[HSE06@PBE] Mg2CdZnTe4 in P1: calculated max. energy gap near EF = 2.148 eV, calculated E_gap (HOMO-LUMO) = 2.148 eV
[vdW-DF-C09] AlIn2N3 in P3m1, #156, Si_Al, 1 out of 4: calculated max. energy gap near EF = 0.202 eV, calculated E_gap (HOMO-LUMO) = 0.000 eV
[PBE0@PBE] Cd2SSe in P-4m2, #115, neutral Va_Se, 32-atom simulation cell: calculated max. energy gap near EF = 2.621 eV, calculated E_gap (HOMO-LUMO) = 2.621 eV
[vdW-DF2] MoTe4Br in P-1, Cl substituting for Te (site 3 of 4), 1 in 16: calculated max. energy gap near EF = 0.329 eV, calculated E_gap (HOMO-LUMO) = 0.144 eV